Computed values

With PET-OMat-S (machine-learned potential), we obtain for PdPt₃Ge₂Si₂ (space group Pm) a formation energy of -0.54 eV per atom.